Simulation summary

Q: What does MACE-MPA-0 (machine-learned potential) give for Mn2Ag2AlS6(010) surface (C2/m, #12) (film thickness 10.1 Å)?
A: The surface energy per unit area is 0.41 J/m2.

Q: What does PET-OMat-S (machine-learned potential) give for Y2CuTe (Cmcm)?
A: The lowest zone-centre optic mode frequency (negative when imaginary) is 45.70 cm-1.

Task: estimate the MEAM (force field) result for Pd3Cu7 (C2/m, #12).
Answer: shear modulus (VRH average) 51.54 GPa, modulus of elasticity (Hill average) 139.8 GPa, Poisson's ratio from the Hill-averaged bulk and shear moduli 0.356, longitudinal acoustic velocity (polycrystalline average) 4.701 km s⁻¹, transverse elastic wave velocity in the polycrystal 2.222 km s⁻¹ and Debye temperature (elastic) 323.8 K

Q: What does DFT-PBEsol give for ordered PbS0.6Te0.4(010) surface (R-3m, #166) (film thickness 8.7 Å)?
A: The surface energy per unit area is 0.32 J/m2.

Q: What does EAM (force field) give for ordered Mo0.5W0.5Pt2 (P6/mmm, #191)?
A: The volume per atom is 16.3 Å³/atom.

Task: estimate the AM05 result for TiNb2Ru3(11-20) surface (P-3m1, #164) (film thickness 8.8 Å) (remark: doubtful).
Answer: average DOS within approximately ±0.2 eV of the Fermi level 0.647 states/eV per atom

Task: estimate the DFT-HSE06 result for Ag2GeTe3 (Cmc21, #36).
Answer: heat of formation -0.15 eV/atom

Q: What does DFT-HSE06 give for a (100) film of CaNi2Ga2 (approx. thickness 8 Å, Sr instead of the outermost Ca)?
A: The average DOS within approximately ±0.2 eV of the Fermi level is 0.450 states/eV per atom.